| Compound | Symmetry | Method | Result |
|---|---|---|---|
| MnSn2Te4 | No. 12 | r²SCAN+rVV10 | Mn phonon band center 135 1/cm; Sn phonon band center 90 1/cm; Te phonon band center 88 1/cm |
| Mg2FeTeO6 | No. 1 | r²SCAN+U | frequency of the highest phonon mode 732 1/cm; frequency of the highest longitudinal optical (LO) mode at the Γ point 731 1/cm; centroid of the phonon DOS 388 1/cm; Debye temperature from the mean phonon frequency 745 K; maximum phonon gap 20 1/cm; zero-point vibrational energy 72.2 meV/atom |